Calculated properties

When the reaction Ga-O + HBr → Ga-Br + H-O of one molecule with one Ga-O bond in amorphous Ga2O3 (at one 2.01 Å bond picked as typical, with the attacked Ga bonded to 6 O, and the leaving O to 3 Ga at angles of 107° and 131° to the bond, in the product) is calculated with r²SCAN+rVV10 (remark: a learned potential made the glass; other bonds change too; the molecule falls apart with no barrier), the distance from the attacked Ga to the leaving O is 3.58 Å, the distance from the attacked Ga to the molecule's Br is 2.43 Å, the distance from the molecule's Br to the transferred H is 2.44 Å and the distance from the leaving O to the transferred H is 0.98 Å.